{"compound": "a-In–Ga–Zn–O with cation ratio In:Ga:Zn = 3:1:1", "system": "42 In atoms, pristine structure from quench run 6", "method": "HSE06 on r²SCAN geometries", "remark": "such values missed their lab check, which had only other elements; a learned potential made the glass", "mean size of the quadrupole coupling C_Q of ¹¹⁵In (over all) [MHz]": 216, "mean size of the quadrupole coupling C_Q of ¹¹⁵In (over the 18 bonded to 5 O) [MHz]": 247, "mean size of the quadrupole coupling C_Q of ¹¹⁵In (over the 23 bonded to 6 O) [MHz]": 189}
{"compound": "gas-phase oxidative addition Rh(hfac)(CO) + CH3OH → RhH(CH3O)(hfac)(CO)", "system": "hfac: hexafluoroacetylacetonate", "method": "ωB97M-V//ωB97X-D3(BJ)", "remark": "this method missed its lab check on transition metals' reaction enthalpies", "reaction enthalpy at 298 K [kJ/mol]": -25.7, "Gibbs energy of reaction at 100 °C and 1 bar [kJ/mol]": 38.6, "Gibbs energy of reaction at 200 °C and 1 bar [kJ/mol]": 56.2, "Gibbs energy of reaction at 300 °C and 1 bar [kJ/mol]": 73.7, "Gibbs energy of reaction at 400 °C and 1 bar [kJ/mol]": 90.9}
{"compound": "wurtzite AlN", "space_group": "P6_3mc", "system": "Zn atom occupying an Al lattice site adjacent to a Ga atom occupying an Al lattice site, charge 0, spin 1/2, about Cs symmetry, nucleus: N with 3 Al at 1.90 Å and 1 Zn at 2.21 Å, with the most spin", "method": "r²SCAN on HSE06 geometries", "quadrupole coupling eQVzz/h of ¹⁴N [MHz]": 4.60, "net spin on the atom (in its Voronoi cell) [electrons]": 0.521}
{"compound": "adsorbed Pd monomer on ML 1T-PtSe2", "method": "r²SCAN+rVV10", "distance to the nearest Se atom (at its lowest site) [Å]": 2.52, "height above the clean surface's outermost atom (at its lowest site) [Å]": 1.39, "Bader charge (at its lowest site) [e]": 0.13, "magnitude of its Hirshfeld spin moment (at its lowest site) [μB]": 0.00}